r2SCAN+rVV10 run on HgBi2 in I4/mmm finished: closest Hg–Bi contact distance = 2.98 angstrom
r2SCAN meta-GGA run on NiRhCu14 in Amm2 finished: Fermi-level density of states = 0.44 per eV per atom
r2SCAN meta-GGA run on TlBaClF4 in C2/m finished: E_f = -2.66 eV atom⁻¹
r2SCAN meta-GGA run on Sr2Mg6Au3 in P-62m finished: reflectivity at 450 nm = 78 %, reflectivity at 550 nm = 80 %, reflectivity at 633 nm = 82 %, reflectivity at 650 nm = 82 %